Relaxed structures from a DFT study of Nb on Si's site at the perfect 60° dislocation in Si (Fd-3m)

They can include metastable forms and reference structures, such as a clean host or a free molecule. Learned potentials proposed many of the starting structures, and made any amorphous part.

The defect in the dipole's cell (NbSi575, charge +1), relaxed in r2SCAN:
576
Lattice="18.2425 -18.9558 -1.0481 21.6862 18.9558 0.6063 0 0 15.3992" pbc="T T T"
Si 23.835 -0.435 -0.228
Si 25.989 0.405 -0.214
Si 17.629 -2.763 -0.066
Si 19.817 -16.203 0.013
Si 22.104 -15.405 0.024
Si 20.052 -6.722 0.048
Si 22.266 -5.928 0.045
Si 15.479 -3.598 0.004
Si 22.108 -3.562 -0.04
Si 24.329 -2.764 -0.023
Si 15.473 -15.433 0.071
Si 15.635 -13.082 0.138
Si 22.273 -13.036 0.072
Si 17.842 -12.251 0.09
Si 24.548 -12.273 0.111
Si 17.892 -9.891 0.107
Si 24.596 -9.877 0.106
Si 20.104 -9.086 0.081
Si 13.502 -6.831 0.146
Si 26.848 -6.651 0.117
Si 15.644 -5.951 0.086
Si 29.11 -3.298 0.125
Si 11.298 -3.18 0.143
Si 13.545 -9.149 0.177
Si 26.853 -9.078 0.164
Si 29.098 -5.756 0.18
Si 11.346 -9.877 0.347
Si 10.89 -0.931 0.33
Si 31.539 -2.612 0.373
Si 32.16 -0.277 0.449
Si 9.13 -6.145 0.482
Si 38.781 -0.426 0.52
Si 34.46 0.405 0.535
Si 6.915 -6.787 0.602
Si 9.143 -3.859 0.588
Si 34.938 2.734 0.734
Si 4.987 -2.748 0.757
Si 30.819 3.867 0.914
Si 33.038 6.774 0.89
Si 5.429 -0.412 0.972
Si 7.705 0.308 1.04
Si 1.134 0.41 0.978
Si 30.821 6.148 1.029
Si 8.399 2.617 1.133
Si 28.605 9.861 1.137
Si 10.842 3.287 1.339
Si 10.842 5.741 1.293
Si 26.465 6.77 1.298
Si 13.088 9.058 1.312
Si 26.415 9.105 1.282
Si 24.301 13.065 1.347
Si 28.689 3.15 1.393
Si 17.678 5.91 1.426
Si 24.31 5.926 1.37
Si 13.095 6.632 1.356
Si 19.89 6.707 1.421
Si 19.837 9.071 1.396
Si 15.343 9.863 1.373
Si 22.048 9.875 1.37
Si 22.096 12.235 1.395
Si 15.388 12.259 1.375
Si 17.662 13.022 1.416
Si 24.455 15.417 1.421
Si 29.248 0.834 1.549
Si 15.625 2.723 1.488
Si 22.329 2.74 1.514
Si 17.833 3.545 1.504
Si 24.488 3.572 1.457
Si 17.825 15.391 1.468
Si 20.111 16.187 1.48
Si 13.976 -0.459 1.67
Si 20.555 -0.417 1.702
Si 16.115 0.386 1.655
Si 22.745 0.4 1.705
Si 27.256 -0.326 1.774
Si 18.752 -15.402 1.95
Si 18.759 -3.568 1.875
Si 25.558 -3.506 1.941
Si 14.378 -2.809 1.924
Si 20.946 -2.764 1.862
Si 16.513 -16.24 1.975
Si 18.928 -13.041 2.004
Si 21.168 -12.24 1.997
Si 21.222 -9.872 2.006
Si 16.803 -9.094 2.038
Si 23.461 -9.083 2.021
Si 16.743 -6.741 2.011
Si 23.425 -6.702 1.983
Si 18.928 -5.927 1.965
Si 25.663 -5.891 2.02
Si 12.365 -3.906 2.047
Si 27.815 -2.643 2.004
Si 14.593 -12.253 2.075
Si 14.62 -9.918 2.099
Si 27.977 -9.924 2.109
Si 30.233 -6.619 2.133
Si 12.438 -6.188 2.124
Si 10.241 -9.16 2.309
Si 32.521 -5.879 2.251
Si 32.644 -3.492 2.293
Si 10.232 -6.86 2.369
Si 34.987 -2.762 2.359
Si 35.481 -0.429 2.449
Si 31.379 0.702 2.449
Si 5.866 -5.965 2.549
Si 8.123 -2.953 2.548
Si 37.755 0.379 2.464
Si 5.936 -3.638 2.649
Si 33.991 3.635 2.688
Si 10.843 -0.897 2.775
Si 31.788 2.978 2.794
Si 34.075 5.961 2.788
Si 2.18 -0.399 2.903
Si 4.47 0.404 2.939
Si 8.564 -0.671 2.96
Si 4.95 2.74 2.996
Si 29.721 6.843 2.99
Si 29.7 9.143 3.043
Si 7.298 3.462 3.06
Si 7.42 5.854 3.092
Si 27.563 6.038 3.226
Si 9.71 6.596 3.195
Si 11.964 9.901 3.218
Si 25.318 9.916 3.204
Si 25.349 12.248 3.248
Si 12.15 2.623 3.318
Si 14.287 5.875 3.3
Si 21.014 5.913 3.346
Si 16.521 6.691 3.338
Si 23.2 6.72 3.3
Si 16.482 9.071 3.306
Si 23.142 9.076 3.282
Si 18.72 9.859 3.321
Si 18.771 12.228 3.336
Si 21.012 13.028 3.33
Si 19.002 2.746 3.444
Si 25.557 2.783 3.409
Si 14.397 3.492 3.377
Si 21.189 3.554 3.425
Si 27.638 3.708 3.391
Si 21.185 15.389 3.393
Si 23.428 16.219 3.373
Si 12.69 0.304 3.498
Si 17.23 -0.424 3.617
Si 19.398 0.4 3.603
Si 23.93 -0.405 3.662
Si 26.092 0.48 3.665
Si 15.491 -3.601 3.849
Si 22.113 -3.56 3.809
Si 17.638 -2.767 3.79
Si 24.33 -2.75 3.83
Si 19.819 -16.201 3.864
Si 15.476 -15.431 3.915
Si 22.102 -15.398 3.873
Si 22.272 -13.032 3.921
Si 17.848 -12.252 3.94
Si 20.105 -9.087 3.93
Si 20.053 -6.722 3.895
Si 15.645 -5.955 3.941
Si 22.267 -5.926 3.894
Si 11.221 -2.997 3.856
Si 15.639 -13.076 3.98
Si 24.546 -12.27 3.958
Si 17.893 -9.891 3.956
Si 24.595 -9.877 3.955
Si 26.851 -9.081 4.014
Si 26.845 -6.655 3.97
Si 29.099 -5.774 4.036
Si 29.1 -3.327 3.993
Si 13.55 -9.178 4.057
Si 13.516 -6.868 4.051
Si 11.344 -9.898 4.202
Si 31.527 -2.659 4.218
Si 9.138 -6.094 4.321
Si 6.923 -6.749 4.447
Si 9.136 -3.796 4.412
Si 38.793 -0.433 4.378
Si 32.158 -0.346 4.355
Si 34.462 0.401 4.385
Si 5.01 -2.749 4.622
Si 34.936 2.737 4.585
Si 33.026 6.751 4.746
Si 1.123 0.414 4.824
Si 30.81 3.798 4.791
Si 5.525 -0.424 4.863
Si 30.811 6.095 4.872
Si 7.872 0.287 4.978
Si 8.43 2.623 4.994
Si 28.6 9.901 4.986
Si 10.848 5.745 5.148
Si 26.426 6.858 5.108
Si 26.398 9.169 5.114
Si 10.857 3.295 5.198
Si 24.299 5.942 5.224
Si 13.099 6.634 5.207
Si 13.091 9.059 5.164
Si 19.837 9.072 5.245
Si 15.346 9.858 5.225
Si 22.05 9.876 5.216
Si 22.097 12.237 5.245
Si 15.394 12.25 5.23
Si 24.307 13.06 5.199
Si 15.615 2.724 5.332
Si 28.73 2.978 5.328
Si 17.831 3.541 5.35
Si 24.444 3.587 5.316
Si 17.675 5.909 5.274
Si 19.889 6.706 5.269
Si 17.666 13.014 5.268
Si 17.833 15.379 5.323
Si 24.468 15.416 5.28
Si 20.114 16.181 5.331
Si 22.3 2.749 5.368
Si 13.845 -0.503 5.49
Si 20.551 -0.418 5.541
Si 16.013 0.376 5.485
Si 22.714 0.406 5.526
Si 18.762 -3.574 5.728
Si 20.945 -2.764 5.71
Si 27.261 -0.328 5.658
Si 16.516 -16.237 5.823
Si 18.756 -15.405 5.802
Si 23.418 -6.709 5.834
Si 18.933 -5.932 5.816
Si 12.293 -3.735 5.809
Si 25.544 -3.514 5.791
Si 14.381 -2.81 5.761
Si 18.929 -13.044 5.857
Si 14.603 -12.273 5.929
Si 21.168 -12.244 5.85
Si 21.219 -9.875 5.857
Si 16.806 -9.095 5.889
Si 23.458 -9.089 5.872
Si 16.749 -6.741 5.862
Si 12.39 -6.06 5.939
Si 25.654 -5.897 5.872
Si 27.791 -2.648 5.854
Si 14.634 -9.947 5.958
Si 27.976 -9.922 5.96
Si 30.234 -6.624 5.99
Si 10.245 -9.139 6.148
Si 32.522 -5.883 6.104
Si 10.224 -6.837 6.207
Si 32.647 -3.497 6.151
Si 34.991 -2.765 6.208
Si 35.487 -0.432 6.305
Si 37.762 0.38 6.316
Si 31.379 0.658 6.302
Si 5.881 -5.953 6.408
Si 8.185 -2.949 6.421
Si 29.095 0.881 6.409
Si 5.98 -3.624 6.514
Si 34.009 3.629 6.551
Si 34.082 5.955 6.638
Si 2.15 -0.398 6.742
Si 31.823 2.945 6.652
Si 4.425 0.413 6.754
Si 4.945 2.744 6.84
Si 29.711 6.861 6.815
Si 8.767 -0.725 6.917
Si 7.295 3.476 6.902
Si 7.417 5.862 6.938
Si 29.705 9.16 6.876
Si 27.505 6.185 7.033
Si 9.708 6.6 7.044
Si 27.567 3.904 7.108
Si 23.193 6.734 7.149
Si 23.141 9.087 7.135
Si 11.965 9.899 7.071
Si 25.321 9.922 7.067
Si 25.36 12.256 7.107
Si 12.155 2.592 7.177
Si 25.563 2.792 7.232
Si 14.398 3.483 7.231
Si 14.286 5.868 7.154
Si 21.011 5.917 7.198
Si 16.52 6.687 7.19
Si 16.481 9.068 7.16
Si 18.72 9.857 7.173
Si 18.769 12.226 7.193
Si 21.008 13.024 7.183
Si 21.175 15.386 7.248
Si 23.413 16.218 7.219
Si 18.991 2.746 7.297
Si 21.172 3.557 7.279
Si 17.215 -0.422 7.433
Si 12.756 0.278 7.421
Si 19.387 0.398 7.432
Si 23.819 -0.408 7.491
Si 25.956 0.44 7.469
Si 17.628 -2.763 7.632
Si 19.815 -16.206 7.722
Si 22.103 -15.407 7.728
Si 20.05 -6.726 7.748
Si 22.261 -5.93 7.745
Si 15.478 -3.598 7.703
Si 22.105 -3.565 7.658
Si 24.312 -2.743 7.674
Si 15.491 -15.435 7.773
Si 15.642 -13.084 7.839
Si 22.272 -13.038 7.774
Si 17.846 -12.252 7.792
Si 24.547 -12.275 7.812
Si 17.892 -9.893 7.808
Si 24.594 -9.88 7.807
Si 20.103 -9.089 7.781
Si 13.503 -6.83 7.845
Si 26.844 -6.655 7.819
Si 15.645 -5.95 7.785
Si 29.097 -3.312 7.837
Si 11.299 -3.176 7.842
Si 13.546 -9.147 7.876
Si 26.851 -9.081 7.865
Si 29.096 -5.766 7.886
Si 11.346 -9.875 8.043
Si 10.892 -0.927 8.029
Si 31.534 -2.641 8.068
Si 9.13 -6.138 8.182
Si 32.211 -0.334 8.221
Si 6.915 -6.776 8.302
Si 9.144 -3.853 8.288
Si 38.771 -0.426 8.254
Si 34.489 0.393 8.254
Si 34.963 2.726 8.434
Si 4.987 -2.748 8.459
Si 30.798 3.856 8.598
Si 33.034 6.776 8.582
Si 5.428 -0.413 8.673
Si 7.705 0.308 8.74
Si 1.128 0.407 8.695
Si 30.819 6.14 8.695
Si 8.399 2.616 8.833
Si 28.597 9.876 8.836
Si 29.033 0.936 8.861
Si 28.637 3.188 9.006
Si 10.844 3.286 9.038
Si 10.843 5.74 8.994
Si 26.418 6.851 8.989
Si 13.09 9.056 9.015
Si 26.392 9.161 8.987
Si 24.302 13.063 9.049
Si 24.443 3.589 9.137
Si 17.679 5.911 9.127
Si 24.289 5.942 9.071
Si 13.097 6.63 9.056
Si 19.89 6.709 9.121
Si 19.838 9.072 9.098
Si 15.345 9.862 9.079
Si 22.049 9.876 9.07
Si 22.096 12.236 9.096
Si 15.389 12.258 9.09
Si 17.663 13.02 9.124
Si 24.455 15.415 9.122
Si 15.626 2.724 9.189
Si 22.298 2.749 9.216
Si 17.835 3.546 9.206
Si 17.823 15.39 9.188
Si 20.109 16.185 9.19
Si 13.978 -0.458 9.371
Si 20.519 -0.419 9.402
Si 27.175 -0.304 9.41
Si 16.117 0.387 9.355
Si 22.686 0.405 9.39
Si 18.755 -3.572 9.574
Si 25.542 -3.503 9.631
Si 14.379 -2.808 9.624
Si 20.937 -2.764 9.558
Si 16.502 -16.242 9.69
Si 18.745 -15.405 9.658
Si 18.924 -13.044 9.708
Si 21.165 -12.243 9.7
Si 21.219 -9.875 9.706
Si 16.798 -9.099 9.738
Si 23.457 -9.086 9.721
Si 16.739 -6.747 9.711
Si 23.42 -6.706 9.681
Si 18.923 -5.932 9.665
Si 25.654 -5.889 9.718
Si 12.366 -3.904 9.746
Si 27.782 -2.614 9.689
Si 14.582 -12.262 9.771
Si 14.615 -9.926 9.797
Si 27.975 -9.926 9.809
Si 30.229 -6.623 9.837
Si 12.44 -6.186 9.822
Si 10.243 -9.156 10.005
Si 32.512 -5.868 9.962
Si 32.617 -3.473 10.02
Si 31.129 0.704 10.033
Si 10.234 -6.857 10.067
Si 34.964 -2.754 10.071
Si 8.124 -2.952 10.248
Si 35.414 -0.415 10.215
Si 37.713 0.381 10.195
Si 5.866 -5.964 10.253
Si 5.938 -3.637 10.351
Si 31.785 2.927 10.434
Si 33.98 3.612 10.37
Si 10.845 -0.897 10.475
Si 34.065 5.942 10.474
Si 2.184 -0.402 10.611
Si 4.473 0.403 10.643
Si 8.566 -0.67 10.66
Si 4.951 2.739 10.699
Si 29.723 6.844 10.662
Si 29.704 9.144 10.731
Si 7.299 3.462 10.761
Si 7.42 5.853 10.793
Si 27.538 6.118 10.886
Si 9.71 6.595 10.895
Si 11.963 9.898 10.92
Si 25.311 9.93 10.922
Si 12.151 2.622 11.019
Si 27.595 3.814 10.988
Si 14.288 5.874 11.002
Si 16.522 6.69 11.041
Si 23.193 6.728 11.002
Si 16.483 9.07 11.011
Si 23.138 9.082 10.989
Si 18.722 9.857 11.025
Si 18.773 12.226 11.042
Si 25.347 12.258 10.961
Si 21.013 13.026 11.034
Si 25.548 2.8 11.064
Si 14.398 3.491 11.079
Si 21.182 3.559 11.131
Si 21.009 5.917 11.052
Si 21.186 15.386 11.099
Si 23.43 16.215 11.077
Si 12.692 0.304 11.199
Si 18.999 2.746 11.154
Si 17.225 -0.426 11.324
Si 23.875 -0.405 11.326
Si 19.39 0.399 11.31
Si 26.018 0.475 11.296
Si 15.489 -3.604 11.55
Si 22.107 -3.561 11.504
Si 17.637 -2.769 11.49
Si 24.32 -2.743 11.522
Si 19.817 -16.201 11.567
Si 15.441 -15.438 11.621
Si 22.1 -15.398 11.574
Si 22.271 -13.032 11.622
Si 17.834 -12.257 11.641
Si 20.1 -9.09 11.63
Si 20.049 -6.725 11.594
Si 15.643 -5.959 11.641
Si 22.263 -5.928 11.592
Si 11.222 -2.998 11.556
Si 15.622 -13.084 11.681
Si 24.544 -12.271 11.658
Si 17.887 -9.896 11.656
Si 24.592 -9.878 11.654
Si 26.848 -9.081 11.713
Si 13.514 -6.874 11.75
Si 26.838 -6.657 11.666
Si 29.084 -5.772 11.73
Si 29.077 -3.325 11.67
Si 13.546 -9.185 11.755
Si 11.34 -9.908 11.895
Si 31.466 -2.598 11.924
Si 9.14 -6.097 12.02
Si 6.926 -6.756 12.147
Si 9.136 -3.798 12.113
Si 38.787 -0.431 12.084
Si 31.833 -0.219 12.107
Si 34.263 0.425 12.109
Si 5.013 -2.75 12.324
Si 34.889 2.729 12.291
Si 30.842 3.771 12.428
Si 33.022 6.738 12.434
Si 1.12 0.415 12.526
Si 30.81 6.072 12.535
Si 5.533 -0.425 12.563
Si 7.877 0.287 12.678
Si 8.432 2.623 12.694
Si 28.763 2.875 12.741
Si 28.607 9.89 12.682
Si 10.849 5.745 12.848
Si 26.43 6.851 12.805
Si 26.403 9.168 12.829
Si 10.858 3.295 12.898
Si 24.301 5.945 12.925
Si 13.099 6.633 12.907
Si 13.09 9.059 12.864
Si 15.344 9.861 12.927
Si 22.049 9.875 12.922
Si 22.098 12.236 12.949
Si 15.39 12.256 12.933
Si 24.308 13.059 12.911
Si 15.614 2.722 13.036
Si 24.468 3.59 12.99
Si 17.675 5.906 12.979
Si 19.888 6.704 12.975
Si 19.838 9.069 12.95
Si 17.663 13.017 12.969
Si 17.824 15.384 13.026
Si 24.472 15.414 12.986
Si 20.108 16.183 13.032
Si 22.314 2.756 13.071
Si 17.829 3.538 13.056
Si 13.844 -0.506 13.194
Si 27.305 -0.298 13.156
Si 16.011 0.374 13.191
Si 22.719 0.413 13.213
Si 20.554 -0.418 13.25
Si 18.762 -3.575 13.428
Si 20.947 -2.765 13.41
Si 16.499 -16.236 13.52
Si 18.744 -15.405 13.5
Si 21.165 -12.242 13.549
Si 23.421 -6.703 13.531
Si 18.931 -5.934 13.516
Si 12.291 -3.74 13.51
Si 25.549 -3.499 13.48
Si 14.379 -2.814 13.461
Si 27.792 -2.615 13.534
Si 18.924 -13.044 13.555
Si 14.578 -12.287 13.629
Si 21.219 -9.873 13.556
Si 16.798 -9.102 13.588
Si 23.459 -9.085 13.571
Si 16.746 -6.746 13.562
Si 12.388 -6.066 13.639
Si 25.658 -5.889 13.571
Si 14.624 -9.958 13.658
Si 27.976 -9.92 13.657
Si 30.23 -6.616 13.682
Si 10.247 -9.151 13.845
Si 32.514 -5.861 13.796
Si 32.623 -3.465 13.837
Si 10.222 -6.846 13.906
Si 34.972 -2.75 13.901
Si 35.425 -0.409 13.971
Si 37.725 0.385 14
Si 5.883 -5.959 14.108
Si 8.185 -2.952 14.122
Si 30.878 0.707 14.143
Si 5.982 -3.629 14.215
Si 33.937 3.6 14.255
Si 34.053 5.93 14.337
Si 2.161 -0.397 14.435
Si 4.432 0.415 14.45
Si 31.733 2.904 14.357
Si 4.949 2.745 14.538
Si 29.758 6.834 14.504
Si 8.766 -0.728 14.618
Si 7.298 3.477 14.601
Si 7.419 5.864 14.637
Si 29.706 9.142 14.573
Nb 28.322 1.377 14.694
Si 27.56 6.149 14.704
Si 9.709 6.602 14.743
Si 27.637 3.84 14.814
Si 23.144 9.082 14.839
Si 11.964 9.904 14.768
Si 25.329 9.907 14.781
Si 25.365 12.246 14.815
Si 12.153 2.59 14.877
Si 25.578 2.78 14.915
Si 14.394 3.481 14.931
Si 14.284 5.867 14.854
Si 21.018 5.912 14.903
Si 16.518 6.686 14.89
Si 23.202 6.727 14.855
Si 16.48 9.066 14.858
Si 18.718 9.856 14.873
Si 18.769 12.224 14.889
Si 21.008 13.024 14.882
Si 21.177 15.384 14.943
Si 23.414 16.221 14.917
Si 19 2.745 15
Si 21.186 3.552 14.984
Si 17.221 -0.422 15.138
Si 12.752 0.276 15.122
Si 19.398 0.398 15.141
